{"compound": "Zr2YN3", "space_group": "P-3m1", "method": "r2SCAN", "volume [Å³/atom]": 12.8}
{"compound": "TiGe2O6", "space_group": "C2/c", "method": "PBEsol", "volume [Å³/atom]": 12.9}
{"compound": "HfSeS", "space_group": "R3m", "method": "vdW-DF-cx", "volume [Å³/atom]": 23.8}
{"compound": "Th2LaCsO6", "space_group": "P21/m", "method": "HSE06", "volume [Å³/atom]": 17.4}
{"compound": "AlScY2O6", "space_group": "P21/c", "method": "HSE06", "volume [Å³/atom]": 11.2}
{"compound": "Sr5PbB2N4", "space_group": "I4/mmm", "method": "r2SCAN+rVV10", "volume [Å³/atom]": 19.4}
{"compound": "Ni8HfNb15O48", "space_group": "P1", "method": "r2SCAN+U", "volume [Å³/atom]": 11.2}
{"compound": "MoTaKO6", "space_group": "Cc", "method": "HSE06", "volume [Å³/atom]": 15.9}